Computed values

Q: What does rev-vdW-DF2 give for a single Au adatom on monolayer h-BN under 1.5% of biaxial tension (remark: the same calculation in r2SCAN+rVV10 missed its lab check on metal adatoms)?
A: The adsorption energy relative to the free atom (negative = bound) is -0.403 eV.

Q: What does rev-vdW-DF2 give for a lone Ge adatom on W-terminated WC(0001) with nothing else adsorbed (remark: not checked against measurements)?
A: The adsorption energy relative to the free atom (negative = bound) is -4.576 eV.

Q: What does rev-vdW-DF2 give for a single Ag_ad on bare, dimerized Si(100) (buckled, p(2×2)) (remark: the same calculation in r2SCAN+rVV10 missed its lab check on metal adatoms)?
A: The adsorption energy relative to the free atom (negative = bound) is -2.393 eV.

Q: What does GGA-PBEsol give for a single N adatom on W(100) (remark: not checked against measurements)?
A: The adsorption energy relative to the free atom (negative = bound) is -7.929 eV.

Q: What does HSE06+D3(BJ)//r²SCAN+rVV10 give for a single Al adatom on bare MgO(100) (remark: the same calculation in r2SCAN+rVV10 missed its lab check on metal adatoms)?
A: The adsorption energy relative to the free atom (negative = bound) is -1.515 eV.

Task: estimate the rev-vdW-DF2 result for Zn/AlN(10-10) (single adatom, bare surface) (remark: the same calculation in r2SCAN+rVV10 missed its lab check on metal adatoms).
Answer: adsorption energy relative to the free atom (negative = bound) -0.751 eV

Q: What does RPBE give for a single Ni adatom on the Rh(100) surface (remark: the same calculation in r2SCAN+rVV10 missed its lab check on metal adatoms)?
A: The adsorption energy relative to the free atom (negative = bound) is -3.701 eV.

Task: estimate the r²SCAN+rVV10 result for a single W adatom on a single pseudomorphic layer of Mo on Ta(110) (remark: this method missed its lab check on metal adatoms; the added element's arrangement is assumed).
Answer: adsorption energy relative to the free atom (negative = bound) -6.315 eV

Q: What does GGA-PBEsol give for one Al adatom on Al(111) with substitutional Pd at x = 0.25 in the first atomic layer (remark: the same calculation in r2SCAN+rVV10 missed its lab check on metal adatoms; the added element's arrangement is assumed)?
A: The adsorption energy relative to the free atom (negative = bound) is -3.569 eV.

Q: What does GGA-PBEsol give for a single B adatom on the Zn(0001) surface (remark: not checked against measurements; the adatom is metastable, as it's lower once it enters or rearranges the surface; the adatom is partly embedded, or the surface buckles under it)?
A: The adsorption energy relative to the free atom (negative = bound) is -3.631 eV.

Task: estimate the r²SCAN+rVV10 result for an isolated Ag atom adsorbed on the basal plane of single-layer 1T-HfSe$_{2}$ (remark: this method missed its lab check on metal adatoms; may depend on the cell and k-mesh).
Answer: adsorption energy relative to the free atom (negative = bound) -1.526 eV

Q: What does r²SCAN+rVV10 give for a single Pb adatom on the Cu(110) surface (remark: this method missed its lab check on metal adatoms)?
A: The adsorption energy relative to the free atom (negative = bound) is -3.993 eV.

Q: What does GGA-PBEsol give for O/GaAs(110) (single adatom, bare surface) (remark: not checked against measurements)?
A: The adsorption energy relative to the free atom (negative = bound) is -4.940 eV.

Task: estimate the r²SCAN+rVV10 result for single-atom Os on H-saturated diamond(111) (one H per top-layer C) (remark: this method missed its lab check on metal adatoms; the adatom is metastable, as it's lower once it enters or rearranges the surface; it has partly or wholly broken a bond of the surface).
Answer: adsorption energy relative to the free atom (negative = bound) -1.573 eV

Task: estimate the r²SCAN+rVV10 result for a single sodium adatom on 4H-SiC(0001) bearing one H on each top Si atom (remark: this method missed its lab check on metal adatoms; may depend on the cell and k-mesh).
Answer: adsorption energy relative to the free atom (negative = bound) -0.244 eV

Task: estimate the GGA-PBEsol result for a single F adatom on Ru(10-10) (remark: not checked against measurements).
Answer: adsorption energy relative to the free atom (negative = bound) -4.696 eV